Calculated properties

According to r²SCAN, foordite (tin niobate) (remark: doubtful: two programs disagree under PBEsol) has a mean distance to the nearest neighbour of 1.911 Å.

At the PET-OMat-S (machine-learned potential) level, AsGa$_4$PSb$_2$ (I-42m) shows a formation energy of -0.21 eV/atom.

At the r²SCAN level, Al$_4$GaIr$_5$ (P4/mmm) (under +3% shear between [110] and [001]) shows a theoretical band gap of 0.00 eV.

According to PBEsol, CN$_2$Zr$_3$ (P6$_3$/mmc) has a theoretical band gap of 0.00 eV.

At the PBEsol level, BiBr$_2$SbSr$_4$ (P2$_1$/m) shows a formation energy of -1.46 eV/atom.

At the rVV10 level, C12H10Cl2ZnN2O4 (P-1) (on the lattice of C12H10Cl2HgN2O4) shows a theoretical band gap of 2.34 eV.

At the SOGGA level, Y7Ni2TeSe (Imm2) (+1% uniaxial strain along [001]) shows a theoretical band gap of 0.00 eV.

At the PBEsol level, Al$_5$CoTi$_2$ (P4/mmm) (remark: without LO-TO splitting) shows a highest zone-center phonon of 394 cm-1.

According to HSE06, Mg$_2$O$_6$PbZr (R3) (+3% equibiaxial strain in (0001), other strain components zero) has a theoretical band gap of 3.64 eV.

According to r²SCAN, La$_4$PdPtZn$_2$ (Pmm2) has a formation energy of -0.67 eV/atom.

According to PET-OMat-S (machine-learned potential), O$_2$SeY$_4$ (R-3m) ((11-20) plane strained biaxially by +0.5%) has an energy relative to the unstrained cell of 0.528 meV/atom and a mean in-plane stress, positive in tension of 0.826 GPa.

According to r²SCAN, MgSc3Rh3Zn2 (Amm2) has a formation energy of -0.70 eV/atom.

According to HSE06, H$_2$STeY$_2$ (P-3m1) (in the La$_2$STeH$_2$ lattice) has a theoretical band gap of 2.40 eV.

At the HSE06 level, barium hexafluoroplumbate (R-3) (remark: doubtful: it includes the strain energy of another functional's geometry) shows a formation energy of -2.80 eV/atom.

According to r²SCAN, AlIrO$_4$ (I4$_1$md) (under 5 GPa pressure) has a volume of 9.6 Å³/atom.

According to SevenNet-0 (machine-learned potential), Ta4V2FeCo (P4/mmm) has a lowest optical phonon at the zone centre (negative if imaginary) of 25.18 cm⁻¹.

At the PBEsol level, Cu$_3$NO$_3$Se (R3c) shows a hole mass (harmonic mean over directions) of 2.604 m_e, an elastic constant C11 of 64.07 GPa, an elastic constant C12 of 36.15 GPa, an elastic constant C13 of 29.92 GPa and an elastic constant C33 of 46.88 GPa.

According to HSE12, orthorhombic copper zinc silicon selenide (under 1.5 GPa pressure) has an onset of strong absorption (10 per μm) of 3.591 eV, a reflectance at 589 nm of 22.29 %, a refractive index at 589 nm of 2.789, an extinction coefficient at 589 nm of 0.001, a refractive index at 193 nm of 2.665 and an extinction coefficient at 193 nm of 1.502.

According to HSE12s, S$_6$Sn$_2$Ta (R-3) has a density of states within about 0.2 eV of the Fermi level of 0.194 states/eV per atom.

According to LAK, Zr6AuBi2 (P-62m) has a density of states within about 0.2 eV of the Fermi level of 0.575 states/eV per atom.

According to SOGGA, Co$_3$IrNi (Imm2) ((010) plane strained biaxially by -1%) has a theoretical band gap of 0.00 eV.

According to r2SCAN+rVV10, Pt$_2$Se$_6$Ti (C2/m) (in the ZrPt$_2$Se$_6$ lattice) has a mean distance to the nearest neighbour of 2.525 Å and a mean distance from the Ti site to its 6 nearest neighbours of 2.582 Å.

At the PBEsol level, In$_3$Ti$_4$V (I4/mmm) (remark: without LO-TO splitting) shows a highest zone-center phonon of 276 cm-1.

According to PBEsol, Sc4TaTiCo6 (I4/mmm) has a magnetic moment of 0.21 μB/atom.

At the r²SCAN level, Hf4Mn (Ibam) (+1% biaxial strain in the (001) plane, other dimensions held) shows a density of states within about 0.2 eV of the Fermi level of 1.023 states/eV per atom, a spin polarisation near the Fermi level of -4.79 % and a largest spin moment on one atom of 1.876 μB.

According to HISS, Cu$_3$NiRu (Imm2) has a density of states within about 0.2 eV of the Fermi level of 0.451 states/eV per atom.

According to PET-OMAD-S+D3(BJ) (machine-learned potential), COSe (R3m) (at 1 GPa) has a volume of 19.3 Å³/atom.

According to PBEsol, HfMgPtZn (P4$_2$/mmc) ((001) plane strained biaxially by +3.6%) has a density of states within about 0.2 eV of the Fermi level of 0.432 states/eV per atom and a mean in-plane stress, positive in tension of 3.814 GPa.

Experimentally, AsS (realgar, P21/c) has an optical gap of 2.4 eV (photoconductivity). At the evGW@r2SCAN level, arsenic monosulfide (P-3m1) (remark: doubtful) shows a theoretical band gap of 0.45 eV.

According to vdW-DF-cx, Ir$_4$Mn$_5$ (I4/mmm) (remark: not the ground state; doubtful) has a magnetic moment of 0.80 μB/atom.

At the AM05 level, CoH$_6$NaRb$_2$ (P-3m1) (under +2.4% shear between [0001] and [1-100]) shows a theoretical smallest direct gap of 1.906 eV.

According to BEEF-vdW, La4Pt3Au (Pmm2) has a volume of 26.7 Å³/atom.